r²SCAN gives orthorhombic Y$_3$CuN (yttrium copper nitride) [Cmcm] a mean Y Bader volume of 18.3 Å^3, a mean Cu Bader volume of 32.4 Å^3 and a mean N Bader volume of 16.8 Å^3.
r2SCAN+rVV10 gives tetragonal Ba1 F1 La1 S2 [P4/nmm] a mean Ba Bader volume of 24.5 Å^3, a mean La Bader volume of 22.2 Å^3, a mean S Bader volume of 33.9 Å^3 and a mean F Bader volume of 14.2 Å^3.
r2SCAN+rVV10 predicts that monoclinic KInHfTe$_3$ (potassium indium hafnium telluride) [P2$_1$/m] has a mean K Bader volume of 23.0 Å^3, a mean In Bader volume of 31.1 Å^3, a mean Hf Bader volume of 15.5 Å^3 and a mean Te Bader volume of 43.6 Å^3.
r²SCAN gives Mg2NbBO6 [Pnma] a mean Mg Bader volume of 4.6 Å^3, a mean Nb Bader volume of 9.3 Å^3, a mean B Bader volume of 1.2 Å^3 and a mean O Bader volume of 13.2 Å^3.
r²SCAN predicts that trigonal Mo-Fe-Ru compound Mo$_3$Fe$_8$Ru [P3m1] has a mean Mo Bader volume of 15.4 Å^3, a mean Fe Bader volume of 11.4 Å^3 and a mean Ru Bader volume of 17.1 Å^3.
r2SCAN+rVV10 gives rhombohedral C$_6$H$_{12}$PN$_3$S [R3m] a mean C Bader volume of 8.0 Å^3, a mean H Bader volume of 6.3 Å^3, a mean P Bader volume of 7.8 Å^3, a mean N Bader volume of 11.0 Å^3 and a mean S Bader volume of 35.3 Å^3.
r²SCAN predicts that orthorhombic Fe-Pt compound FePt$_3$ [Cmmm] has a mean Fe Bader volume of 10.2 Å^3 and a mean Pt Bader volume of 16.2 Å^3.
r²SCAN predicts that orthorhombic BiSc$_6$S$_4$ (bismuth scandium sulfide) [Cmcm] has a mean Bi Bader volume of 40.5 Å^3, a mean Sc Bader volume of 12.6 Å^3 and a mean S Bader volume of 25.1 Å^3.
r²SCAN predicts that orthorhombic RbCaZrF$_7$ (rubidium calcium zirconium fluoride) [Cmcm] has a mean Rb Bader volume of 27.0 Å^3, a mean Ca Bader volume of 11.3 Å^3, a mean Zr Bader volume of 9.5 Å^3 and a mean F Bader volume of 16.0 Å^3.
r²SCAN gives CaLa2Mg9 [R-3m] a mean Ca Bader volume of 18.6 Å^3, a mean La Bader volume of 31.9 Å^3 and a mean Mg Bader volume of 27.6 Å^3.
r²SCAN gives rhombohedral BaPbF$_6$ (barium hexafluoroplumbate) [R$\bar{3}$] a mean Ba Bader volume of 23.2 Å^3, a mean Pb Bader volume of 12.9 Å^3 and a mean F Bader volume of 14.1 Å^3.
r2SCAN+rVV10 gives C11H8N2 [Fdd2] a mean C Bader volume of 10.7 Å^3, a mean H Bader volume of 6.3 Å^3 and a mean N Bader volume of 17.2 Å^3.
r²SCAN gives 15R-zinc sulphide a mean Zn Bader volume of 13.1 Å^3 and a mean S Bader volume of 26.1 Å^3.
r²SCAN predicts that orthorhombic Y-Mg-Cu compound YMgCu [Cmcm] has a mean Y Bader volume of 18.4 Å^3, a mean Mg Bader volume of 10.6 Å^3 and a mean Cu Bader volume of 34.7 Å^3.
r²SCAN gives orthorhombic Li$_4$Ba$_3$As$_4$ (lithium barium arsenide) [Immm] a mean Li Bader volume of 4.1 Å^3, a mean Ba Bader volume of 27.7 Å^3 and a mean As Bader volume of 42.1 Å^3.
r2SCAN+rVV10 gives monoclinic SrSnSe$_2$ (strontium tin selenide) [Cm] a mean Sr Bader volume of 19.4 Å^3, a mean Sn Bader volume of 25.9 Å^3 and a mean Se Bader volume of 36.1 Å^3.